Computed values

With PBEsol, we obtain for the (001) face of rock-salt PbS (film 14.8 angstroms in thickness) an IP of 4.27 eV. In the lab, PbS (Fm-3m) shows an ionisation energy of 5 eV (photoemission threshold).

Calculations on neutral V_Sb in AlInPSb (Pmm2) (32-atom host supercell, chemical potentials taken from the elemental phases) with PBE yield a formation energy of 1.93 eV.

With PBE, we obtain for a 2D slab of YOCl an IP of 7.46 eV.

Calculations on Na_Hf in ordered Hf0.5Zr0.5N (P4/mmm) (1 out of 8) with PBE yield a substitutional energy of 1.78 eV.

Calculations on the (001) face of BiAsO4 (I4_1/a) (film 11.6 angstroms in thickness) with HSE06 yield a calculated bandgap of 3.91 eV.

With PBEsol, we obtain for a film with its surfaces parallel to the (100) planes of Pd2ThSi2 (≈10 Å thick, Pd → Ni substitution at the outermost Pd sites) an average distance from each atom to its closest neighbor of 2.475 Å, a thickness between the outermost atoms of 8.392 Å and a substituent–host NN distance in the slab of 2.268 Å.

Calculations on the (110) face of NiRb2F6 (Fm-3m) (film 8.9 angstroms in thickness) with PBEsol yield an electron affinity of 6.33 eV.

With PBE+D3(BJ), we obtain for MgGeO2 (P2_1/m) (remark: doubtful) an electron effective mass m* of 0.83 m₀.

Calculations on MoW3S5Te2Se (Pm) with GLLB-SC (remark: doubtful) yield an electron effective mass m* of 0.98 m₀.

With PBEsol, we obtain for Ni2CoMgC (P4/mmm) a unit-cell parameter a of 3.791 Å, a unit-cell edge length c of 3.682 Å, a ρ of 6.671 g/cm3, an average distance from each atom to its closest neighbor of 2.023 Å and a mean bond length at the Co site for 2-fold coordination of 1.841 Å.

With PBE, we obtain for Bi2Pt2ScLu (R3m) (remark: doubtful) a density of states within about 0.2 eV of the Fermi energy of 0.065 states/eV per atom.

With PBE, we obtain for the (11-20) surface of PbSnSeTe (R3m) (4.5 Å film) a surface energy σ of 0.15 J/m^2.

Calculations on NbTiO4 (Cmmm) with PBEsol yield a V/N of 11.0 Å^3/atom.

Calculations on the (100) surface of Ag2PdSn (Pmmn) (9.4 Å film) with r²SCAN yield a surface energy σ of 0.83 J/m^2.

With r²SCAN, we obtain for Se_Br in YBe2N2Br (P-6m2) (1 out of 4) (remark: doubtful: the average over energy may be far from the value at the Fermi level itself, and can even change the other way) a density of states within about 0.4 eV of the Fermi energy of 0.236 states/eV per atom.

Calculations on the (0001) face of Ru (film 8.5 angstroms in thickness) with PBEsol yield an average distance from each atom to its closest neighbor of 2.568 Å, a vertical distance between the film's topmost and bottommost nuclei of 6.225 Å and a minimum atomic pair distance r_min of 2.568 Å.

With MACE-MPA-0 (machine-learned potential), we obtain for MnFePdNi5 (Amm2) a ΔEf of -0.10 eV/atom.

With r2SCAN+rVV10, we obtain for the (10-10) face of AlInO3 (P6_3/mmc) (film 11.3 angstroms in thickness) an IP of 5.78 eV.

Calculations on Mg4AsBrCl4 (Amm2) with PBEsol yield a polycrystalline shear wave velocity of 1.964 km s⁻¹ and a Debye characteristic temperature from elastic data of 224.1 K.

Calculations on wurtzite GaSb with LDA (VWN) yield a calculated occupied-unoccupied gap of 0.000 eV.

Calculations on VNb2TaO8 (P-1) with PBE yield a ρ of 6.448 g/cm3, an average distance from each atom to its closest neighbor of 2.023 Å, a unit-cell parameter a of 4.824 Å, a lattice constant b of 5.690 Å, a unit-cell edge length c of 5.693 Å and a mean bond length at the Nb site for 6-fold coordination of 2.035 Å.

With optB88-vdW, we obtain for ordered Mg0.125Zn0.875O (Fm-3m) a calculated bandgap of 1.24 eV.

With PBE, we obtain for a 2D slab of PtSnTeSSe2 (remark: doubtful) an IP of 5.34 eV.

Calculations on the (11-20) face of NbAlN2 (R-3m) (film 4.3 angstroms in thickness) with r²SCAN yield an average distance from each atom to its closest neighbor of 2.026 Å, a vertical distance between the film's topmost and bottommost nuclei of 2.867 Å and a minimum atomic pair distance r_min of 1.950 Å.

With PBEsol, we obtain for F substituting for O in HfO2 (P42/nmc) (under +0.5% of biaxial strain in the (001) plane, 12.5% F) a unit-cell parameter a of 3.570 Å, a unit-cell edge length c of 5.053 Å, an avg. dopant–NN distance (2 neighbors) of 2.309 Å and a relative variation of the volume per atom of -1.328 %.

Calculations on a 2D slab of Ge4H with MS2 yield an IP of 4.59 eV.

With PET-OMAD-S+D3(BJ) (machine-learned potential), we obtain for AgCs5SeS2 (Cm) a polycrystalline shear wave velocity of 1.233 km s⁻¹ and a Debye characteristic temperature from elastic data of 123.5 K.

With PBE, we obtain for the (100) face of PtSmSi3 (I4mm) (film 4.3 angstroms in thickness) a total magnetic moment per atom of 1.13 μ_B/atom.

Calculations on CsCl-type ZnY with PW91 yield a calculated bandgap of 0.00 eV. Experimentally, it has a band gap of 0 eV (a metal, no gap).

Calculations on ZnSiO3 (R32) with PBEsol yield a unit-cell parameter a of 4.916 Å and a unit-cell edge length c of 12.77 Å.

Calculations on the (110) face of rock-salt NaF (film 11.3 angstroms in thickness) with HSE06@PBE yield an electron affinity of 1.07 eV.

Calculations on the (010) surface of MnPd4Zn (P21/m) (6.2 Å film) with r²SCAN (remark: not the ground state; doubtful) yield a degree of spin polarisation around EF of -0.72 %.